Simulation summary

* O vacancy with one H inside, in amorphous InSnO (cation ratio In:Sn = 5:1), In–H–In bridge in charge state -1, bonds of 1.89 and 2.15 Å, min. H···O separation 2.59 Å: r²SCAN (remark: a learned potential made the glass; this method's wavenumbers just missed their lab check) highest harmonic wavenumber of H 1292 cm-1, Bader charge of H -0.49 e
* interstitial H in amorphous In-Ta-O with an In/Ta atomic ratio of 5/1, q = -1, H–In = 1.83 Å, H–Ta = 1.95 Å, nearest O at 2.27 Å from H: r²SCAN (remark: a learned potential made the glass; this method's wavenumbers just missed their lab check) highest harmonic wavenumber of H 1648 cm-1, Bader charge of H -0.44 e
* O vacancy with one H inside, in amorphous InSiO (cation ratio In:Si = 5:1), q = -1, H–In = 1.77 Å, H–Si = 1.81 Å, nearest O at 2.38 Å from H: r²SCAN (remark: a learned potential made the glass; this method's wavenumbers just missed their lab check) highest harmonic wavenumber of H 1620 cm-1, Bader charge of H -0.47 e
* single hydrogen atom at an oxygen vacancy site in a-SnO2, Sn–H–Sn bridge in charge state -1, bonds of 1.74 and 2.05 Å, min. H···O separation 2.39 Å: r²SCAN (remark: a learned potential made the glass; this method's wavenumbers just missed their lab check) highest harmonic wavenumber of H 1765 cm-1, Bader charge of H -0.40 e
* O vacancy with one H inside, in amorphous InSiO (cation ratio In:Si = 14:1), In–H–In bridge in charge state -1, bonds of 1.88 and 1.97 Å, min. H···O separation 2.54 Å: r²SCAN (remark: a learned potential made the glass; this method's wavenumbers just missed their lab check) highest harmonic wavenumber of H 1294 cm-1, Bader charge of H -0.45 e
* O vacancy with one H inside, in amorphous InZnO (cation ratio In:Zn = 1:5), charge state -1, H–Zn bond lengths 1.76, 1.78 and 2.12 Å, nearest H–O distance 2.55 Å: r²SCAN (remark: a learned potential made the glass; this method's wavenumbers just missed their lab check) highest harmonic wavenumber of H 1205 cm-1, Bader charge of H -0.48 e